First-principles data

crystal & space group & case & theory & remark & result \\
\hline
zinc indium gallium oxide ZnInGaO$_4$ & R3m, No. 160 & gallium-site lanthanum (La$_\text{Ga}$), ordered cell, neutral defect & hybrid DFT (HSE06) & its small supercell probably lowers the symmetry & interatomic separation r(La-O) for the 3 O atoms closest to La 2.22 Å; radial force constant k$_r$ between La and each of its 3 nearest O neighbours 10.0 eV/Å²; distance from La to each of its 4th through 5th closest O neighbors 2.29 Å; bond-stretching force constant k between La and its 4th through 5th closest O atoms 6.4 eV/Å² \\
β-Ga2O3 & C2/m & La on Ga's site, octahedral Ga site, neutral & DFT (r2SCAN) & - & nearest-neighbor La–O distance 2.24 Å; La–O stretching force constant for the nearest O atom 8.7 eV/Å²; interatomic distance r(La–O) to the 2nd through 3rd closest O atoms 2.26 Å; La–O stretching force constant for the 2nd to 3rd nearest O atoms 8.2 eV/Å²; distance between La and its 4th closest O neighbour 2.41 Å; spring constant along the line from lanthanum to the 4th closest oxygen atom 4.4 eV/Å² \\